First-principles data

CaMg2ZnF8 (Cmmm, No. 65), holes by HSE06 + SOC -> (PF/τ)_max (300 K) 39 ×10¹⁰ W/(m K² s), (PF/τ)_max (600 K) 45 ×10¹⁰ W/(m K² s), (PF/τ)_max (900 K) 44 ×10¹⁰ W/(m K² s)
ZnSnAsP (I212121), electrons by r²SCAN + SOC (remark: The undoped crystal's own electrons and holes change the coefficient by 10 μV/K or more up to 10¹⁸ per cm³ at 900 K, and the second set's often at heavier doping and lower temperature too. Those values hang on the gap, and on giving electrons and holes the same relaxation time. r2SCAN usually makes a gap too narrow. HSE06 gives these bands a gap of 1.13 eV) -> (PF/τ)_max (300 K) 11 ×10¹⁰ W/(m K² s), (PF/τ)_max (600 K) 38 ×10¹⁰ W/(m K² s), (PF/τ)_max (900 K) 73 ×10¹⁰ W/(m K² s)